Calculated properties

VW [No. 221], molybdenum atom occupying a vanadium lattice site (Mo_{V}), sublattice concentration 1/16
functional: r2SCAN+SOC
density of states within about 0.4 eV of the Fermi energy: 0.827 states/eV per atom